Task: estimate the r²SCAN result for rutile GeO$_{2}$ (P42/mnm) containing 2.2×10²¹ cm⁻³ substitutional W on Ge sites (6.25% site fraction) (neutral-dopant supercell, cell held at the pristine r2SCAN lattice, point symmetry mmm at the site, spin-orbit coupling omitted) (remark: the same calculation in HSE06 missed its lab check; another form is close in energy, and other methods may prefer it; dopant states pin the Fermi level, so the carrier count is an estimate).
Answer: calculated dopant-induced band-gap change ΔE$_{g}$ between host-derived band edges 0.294 eV

Task: estimate the HSE06 on r2SCAN geometries result for InP (F-43m) with As replacing 3.12% of the P atoms (6.1×10²⁰ cm⁻³) (ordered doping with neutral centers, lattice parameters constrained to undoped r2SCAN+rVV10 values, excluding spin-orbit coupling) (remark: this method missed its lab check).
Answer: calculated dopant-induced band-gap change ΔE$_{g}$ between host-derived band edges -0.017 eV

Q: What does LAK on r2SCAN geometries give for GaAlAs2 (P-4m2) with Te on 1.56% of the As sites (3.4×10²⁰ cm⁻³) (ordered alloy, periodic array of neutral dopants, at the undoped r2SCAN lattice, no spin-orbit coupling) (remark: the same calculation in HSE06 missed its lab check)?
A: The calculated dopant-induced band-gap change ΔE$_{g}$ between host-derived band edges is -0.004 eV.

Q: What does HSE06 on r2SCAN geometries give for MgZnO$_{2}$ in space group Pmc2₁ doped to 2.6×10²¹ cm⁻³ with In on the Zn sublattice (12.5% of sites) (neutral dopants arranged periodically in an ordered alloy, fixed undoped r2SCAN cell, without spin-orbit interaction) (remark: this method missed its lab check)?
A: The calculated dopant-induced band-gap change ΔE$_{g}$ between host-derived band edges is -0.546 eV.

Q: What does TASK on r2SCAN geometries give for GaSb (F-43m) with Hg replacing 3.12% of the Ga atoms (5.5×10²⁰ cm⁻³) (ordered doping with neutral centers, lattice parameters constrained to undoped r2SCAN+rVV10 values, excluding spin-orbit coupling) (remark: the same calculation in HSE06 missed its lab check)?
A: The calculated dopant-induced band-gap change ΔE$_{g}$ between host-derived band edges is -0.078 eV.

Q: What does LAK on r2SCAN geometries give for InP (F-43m) with Sc replacing 3.12% of the In atoms (6.1×10²⁰ cm⁻³) (ordered doping with neutral centers, lattice parameters constrained to undoped r2SCAN+rVV10 values, excluding spin-orbit coupling) (remark: the same calculation in HSE06 missed its lab check)?
A: The calculated dopant-induced band-gap change ΔE$_{g}$ between host-derived band edges is 0.122 eV.

Q: What does HSE06 on r2SCAN geometries give for GaP (F-43m) with Te on 6.25% of the P sites (1.5×10²¹ cm⁻³) (periodic array of neutral dopants, at the undoped r2SCAN lattice, no spin-orbit coupling) (remark: this method missed its lab check)?
A: The calculated dopant-induced band-gap change ΔE$_{g}$ between host-derived band edges is -0.171 eV.

Task: estimate the TASK on r2SCAN+rVV10 geometries result for tin-doped γ-InSe, R3m, with Sn substituting for 2% of the In atoms (3.4×10²⁰ /cm³) (bulk layered crystal, periodic array of neutral dopants, site beside 3 Se and 1 In (in its layer's upper half, along z), at the undoped r2SCAN+rVV10 lattice, site symmetry m, no spin-orbit coupling) (remark: not checked against measurements; another form is close in energy, and other methods may prefer it; other states lie between the host-like edges).
Answer: calculated dopant-induced band-gap change ΔE$_{g}$ between host-derived band edges -0.023 eV

Task: estimate the LAK on r2SCAN geometries result for zinc-blende SiC (3C, F-43m) containing 7.6×10²⁰ O atoms/cm³ in place of 1.56% of the Si atoms (periodically repeated neutral impurities of C$_{2v}$ symmetry, r2SCAN lattice of the pure host, spin-orbit coupling not included) (remark: not checked against measurements; other states lie between the host-like edges).
Answer: calculated dopant-induced band-gap change ΔE$_{g}$ between host-derived band edges 0.071 eV

Task: estimate the r²SCAN result for InGaZnO$_{4}$:Ti (R3m) at a doping concentration of 4.9×10²⁰ cm⁻³ (4% of In replaced) (ordered uncharged dopants in a crystal with separate gallium and zinc layers, r2SCAN-optimized lattice of the undoped material, spin-orbit effects ignored) (remark: the same calculation in HSE06 missed its lab check).
Answer: calculated dopant-induced band-gap change ΔE$_{g}$ between host-derived band edges 0.012 eV

Q: What does LAK on r2SCAN geometries give for ZnTe (F-43m) with Al on 6.25% of the Zn sites (1.1×10²¹ cm⁻³) (periodic array of neutral dopants, at the undoped r2SCAN+rVV10 lattice, no spin-orbit coupling) (remark: the same calculation in HSE06 missed its lab check)?
A: The calculated dopant-induced band-gap change ΔE$_{g}$ between host-derived band edges is -0.023 eV.

Q: What does r²SCAN give for InP (F-43m) with Hf replacing 3.12% of the In atoms (6.1×10²⁰ cm⁻³) (ordered doping with neutral centers, lattice parameters constrained to undoped r2SCAN+rVV10 values, excluding spin-orbit coupling) (remark: the same calculation in HSE06 missed its lab check; dopant states pin the Fermi level, so the carrier count is an estimate)?
A: The calculated dopant-induced band-gap change ΔE$_{g}$ between host-derived band edges is 0.148 eV.

Task: estimate the LAK on r2SCAN+rVV10 geometries result for γ-InSe (R3m) with As on 2% of the Se sites (3.4×10²⁰ cm⁻³) (bulk layered crystal, periodic array of neutral dopants, site beside 3 In (in its layer's lower half, along z), at the undoped r2SCAN+rVV10 lattice, site symmetry 3m, no spin-orbit coupling) (remark: the same calculation in HSE06 missed its lab check; another form is close in energy, and other methods may prefer it).
Answer: calculated dopant-induced band-gap change ΔE$_{g}$ between host-derived band edges -0.066 eV

Task: estimate the HSE06 on r2SCAN geometries result for rutile GeO$_{2}$ (P42/mnm) containing 2.2×10²¹ cm⁻³ substitutional Hf on Ge sites (6.25% site fraction) (periodic charge-neutral doping, pristine r2SCAN lattice constants, SOC not included) (remark: this method missed its lab check).
Answer: calculated dopant-induced band-gap change ΔE$_{g}$ between host-derived band edges 0.312 eV